Simulation summary

tetragonal Rb2TeBr4I2 (I4/m), neutral V_Te center, 36-site supercell, all Δμ = 0 relative to the elemental phases by hybrid DFT (HSE06) (remark: doubtful: it includes the strain energy of another functional's geometry) -> formation enthalpy 2.24 eV
monoclinic LaNb2Ni9 (C2/m), neutral V_Nb center, 36-site supercell, all Δμ = 0 relative to the elemental phases by BEEF-vdW (remark: doubtful: it includes the strain energy of another functional's geometry) -> formation enthalpy 1.86 eV
rhombohedral SrNbO3 (R-3c), neutral V_Sr center, 40-site supercell, all Δμ = 0 relative to the elemental phases by MS-B86bl (remark: doubtful: it includes the strain energy of another functional's geometry) -> formation enthalpy 1.35 eV
monoclinic ordered Sn0.375Ge0.625Se0.25Te0.75 (Cm), neutral Se_Sn center (site 1 of 3), 48-site supercell, all Δμ = 0 relative to the elemental phases by DFT (r2SCAN) -> formation enthalpy 1.32 eV
cubic CoPtSi (F-43m), neutral Si_Pt center, 24-site supercell, all Δμ = 0 relative to the elemental phases by LAK (remark: doubtful: it includes the strain energy of another functional's geometry) -> formation enthalpy 1.72 eV
SiSbSe3, neutral V_Sb center in a sheet, 30-site supercell, all Δμ = 0 relative to the elemental phases by r2SCAN+SOC (remark: doubtful: it includes the strain energy of another functional's geometry) -> formation enthalpy 1.72 eV
tetragonal AuGaSe2 (P4_2/m), neutral V_Ga center, 32-site supercell, all Δμ = 0 relative to the elemental phases by hybrid DFT (HSE06) (remark: doubtful: it includes the strain energy of another functional's geometry) -> formation enthalpy 4.05 eV
cubic La4Sn3 (I-43d), neutral C_i center, Sn-rich case, periodic cell with 28 atoms by hybrid DFT (HSE06) (remark: doubtful: it includes the strain energy of another functional's geometry) -> formation enthalpy 1.91 eV